DFT results

Formula & Symmetry & Functional & F_vib(50 K) [meV/atom] & F_vib(100 K) [meV/atom] & F_vib(200 K) [meV/atom] & F_vib(298 K) [meV/atom] & F_vib(600 K) [meV/atom] & F_vib(1000 K) [meV/atom] \\
\hline
InGa7Sb8 & F-43m & r2SCAN+rVV10 & 26 & 20 & -4 & -39 & -189 & -448 \\
C15 LaIr2 & - & DFT (r2SCAN) & 19 & 12 & -16 & -55 & -221 & -501 \\
pyrochlore Ca2Ru2O7 & - & DFT (r2SCAN) & 64 & 63 & 55 & 39 & -47 & -216 \\
cadmium tin phosphide chalcopyrite & - & r2SCAN+rVV10 & 37 & 32 & 13 & -16 & -147 & -379 \\